* CoNi2Pd intermetallic [P4/mmm, tetragonal]: MACE-MPA-0 (machine-learned potential) (remark: without LO-TO splitting) top zone-centre optical mode 242 cm-1
* Li2CaSiTe4 [I-42m, tetragonal]: PBEsol B_0 29 GPa
* ordered Al0.8Ga0.2N [I-4, tetragonal]: HSE06 calculated electronic band gap 4.62 eV
* VGeO4 [Pmmn, orthorhombic]: PET-OMat-S (machine-learned potential) modulus of rigidity (Hill average) 118.4 GPa, modulus of elasticity (Hill average) 301.0 GPa, frequency of the highest optical mode at Γ in the computed cell 759.9 cm-1, energy difference ΔE with respect to the I41md ordered configuration 1.105 meV atom⁻¹, Hill-averaged Poisson ratio 0.271, longitudinal sound velocity v_l (polycrystalline) 8.527 km s⁻¹